{"formula": "WLiF6", "sg": "Fm-3m, cubic", "case": "substitutional Ca impurity at the Li site (Ca_{Li}), sublattice concentration 1/4", "xc": "DFT (r2SCAN)", "mean distance from the doped site to its 6 nearest neighbours [Å]": 2.224}
{"formula": "NbRb2Cl6", "sg": "Fm-3m, cubic", "case": "substitutional vanadium impurity at the Nb site, sublattice concentration 1/4", "xc": "DFT (r2SCAN)", "remark": "doubtful: the run may have ended in a false, metastable or unconverged electronic or spin state", "mean distance from the doped site to its 6 nearest neighbours [Å]": 2.401}
{"formula": "SnCaF6", "sg": "Fm-3m, cubic", "case": "substitutional Si impurity at the Sn site (Si_{Sn}), sublattice concentration 1/4", "xc": "DFT (r2SCAN)", "mean distance from the doped site to its 6 nearest neighbours [Å]": 1.706, "change in volume per atom [%]": -19.41}
{"formula": "delafossite AlCuO2", "sg": "R-3m, rhombohedral", "case": "substitutional Ti impurity at the Al site (Ti_{Al}), sublattice concentration 1/16", "xc": "DFT (r2SCAN)", "remark": "doubtful: the run may have ended in a false, metastable or unconverged electronic or spin state", "mean distance from the doped site to its 6 nearest neighbours [Å]": 2.021}
{"formula": "Ag3PSe4", "sg": "Pmn2_1, orthorhombic", "case": "substitutional Te impurity at the Ag site (Te_{Ag}) (site 1 of 2), sublattice concentration 1/12", "xc": "DFT (r2SCAN)", "mean distance from the doped site to its 6 nearest neighbours [Å]": 3.064, "change in volume per atom [%]": 2.069}
{"formula": "BiBaO3", "sg": "R3, rhombohedral", "case": "substitutional Sn impurity at the Bi site (Sn_{Bi}) (site 2 of 2), sublattice concentration 1/8", "xc": "hybrid DFT (HSE06)", "mean distance from the doped site to its 6 nearest neighbours [Å]": 2.100, "change in volume per atom [%]": -0.939}
{"formula": "Pb7S2Se2Te3", "sg": "P-1, triclinic", "case": "substitutional Al impurity at the Pb site (Al_{Pb}) (next to 2 S and 4 Se), sublattice concentration 1/14", "xc": "DFT (r2SCAN)", "mean distance from the doped site to its 6 nearest neighbours [Å]": 2.860, "change in volume per atom [%]": 0.437}
{"formula": "UCa3O6", "sg": "R-3, rhombohedral", "case": "substitutional Cu impurity at the Ca site (Cu_{Ca}), sublattice concentration 1/12", "xc": "DFT (PBEsol)", "remark": "doubtful: the result may have an error that comes from the set-up or the analysis", "mean distance from the doped site to its 6 nearest neighbours [Å]": 2.344}
{"formula": "MgCaSbI", "case": "substitutional Ag impurity at the Ca site (Ag_{Ca}) in a sheet, sublattice concentration 1/8", "xc": "DFT (PBEsol)", "remark": "doubtful: a label or description may not fit the structure that was computed", "mean distance from the doped site to its 6 nearest neighbours [Å]": 2.863}
{"formula": "CdSe", "sg": "Fm-3m, cubic", "case": "substitutional W impurity at the Cd site (W_{Cd}), sublattice concentration 1/16", "xc": "DFT (r2SCAN)", "remark": "doubtful: a missing or small moment may come from starting with too little spin, or none", "mean distance from the doped site to its 6 nearest neighbours [Å]": 2.594}
{"formula": "cation-ordered rocksalt NbLi3O4", "case": "substitutional Ag impurity at the Li site (Ag_{Li}), sublattice concentration 1/12", "xc": "hybrid DFT (HSE06)", "mean distance from the doped site to its 6 nearest neighbours [Å]": 2.400, "change in volume per atom [%]": 6.635}
{"formula": "Cr2Si2O7", "sg": "C2/m", "case": "Zn substituting for Cr, 1 in 6", "xc": "DFT (r2SCAN)", "remark": "not the ground state", "mean distance from the doped site to its 6 nearest neighbours [Å]": 2.220, "change in volume per atom [%]": -0.784}
{"formula": "Sn3O4", "sg": "P2_1/c, monoclinic", "case": "substitutional Li impurity at the Sn site (Li_{Sn}) (6-fold site), sublattice concentration 1/12", "xc": "rVV10", "mean distance from the doped site to its 6 nearest neighbours [Å]": 2.219, "change in volume per atom [%]": -4.403}
{"formula": "Ti4Hf3CN6", "sg": "R3m, rhombohedral", "case": "substitutional Sn impurity at the Ti site (Sn_{Ti}) (site 3 of 4), with 25% tin", "xc": "DFT (r2SCAN)", "mean distance from the doped site to its 6 nearest neighbours [Å]": 2.987, "change in volume per atom [%]": 15.09}
{"formula": "beta-Cr2N", "case": "substitutional As impurity at the N site (As_{N}) (site 1 of 2), with 16.7% arsenic", "xc": "DFT (r2SCAN)", "mean distance from the doped site to its 6 nearest neighbours [Å]": 2.436, "change in volume per atom [%]": 6.403}
{"formula": "Bi2MnGeS6", "sg": "R3, rhombohedral", "case": "substitutional Cd impurity at the Bi site (Cd_{Bi}) (site 1 of 2), sublattice concentration 1/6", "xc": "DFT (r2SCAN)", "remark": "not the ground state", "mean distance from the doped site to its 6 nearest neighbours [Å]": 2.734}
{"formula": "Mg3NiO4", "sg": "Pm-3m", "case": "Fe substituting for Ni, 1 in 8", "xc": "DFT (r2SCAN)", "remark": "doubtful: the run may have ended in a false, metastable or unconverged electronic or spin state", "mean distance from the doped site to its 6 nearest neighbours [Å]": 2.107}
{"formula": "SnSr2O4", "sg": "Cmce, orthorhombic", "case": "substitutional Pb impurity at the Sn site (Pb_{Sn}), sublattice concentration 1/4", "xc": "hybrid DFT (HSE06)", "remark": "doubtful: the cells may differ in a second way, such as a distortion that only some of them made, so their differences needn't come from the stated change", "mean distance from the doped site to its 6 nearest neighbours [Å]": 2.139}
{"formula": "AlTa4C3", "sg": "P6_3/mmc, hexagonal", "case": "substitutional Cl impurity at the C site (Cl_{C}) (site 1 of 2), with 16.7% chlorine", "xc": "DFT (r2SCAN)", "remark": "doubtful: a label or description may not fit the structure that was computed", "mean distance from the doped site to its 6 nearest neighbours [Å]": 2.876}
{"formula": "SnLi2I4", "sg": "P-1, triclinic", "case": "substitutional Ga impurity at the Sn site (Ga_{Sn}), sublattice concentration 1/5", "xc": "DFT (PBEsol)", "remark": "doubtful: the cells may differ in a second way, such as a distortion that only some of them made, so their differences needn't come from the stated change", "mean distance from the doped site to its 6 nearest neighbours [Å]": 2.991, "change in volume per atom [%]": 5.837}
{"formula": "NbTa7C8", "sg": "R-3m, rhombohedral", "case": "substitutional Cl impurity at the C site (Cl_{C}) (site 1 of 4), with 12.5% chlorine", "xc": "DFT (r2SCAN)", "mean distance from the doped site to its 6 nearest neighbours [Å]": 2.795, "change in volume per atom [%]": 8.176}
{"formula": "γ-Ni2SiO4", "case": "substitutional P impurity at the Ni site (P_{Ni}), sublattice concentration 1/8", "xc": "DFT (r2SCAN)", "remark": "doubtful: a label or description may not fit the structure that was computed", "mean distance from the doped site to its 6 nearest neighbours [Å]": 2.190}
{"formula": "Mg2GeO4", "sg": "Fd-3m, cubic", "case": "substitutional Be impurity at the Mg site (Be_{Mg}), sublattice concentration 1/8", "xc": "DFT (r2SCAN)", "remark": "doubtful: the result may have an error that comes from the set-up or the analysis", "mean distance from the doped site to its 6 nearest neighbours [Å]": 2.059}
{"formula": "trirutile Ta2MgO6", "case": "substitutional Au impurity at the Ta site (Au_{Ta}), sublattice concentration 1/8", "xc": "DFT (PBEsol)", "remark": "doubtful", "mean distance from the doped site to its 6 nearest neighbours [Å]": 2.000}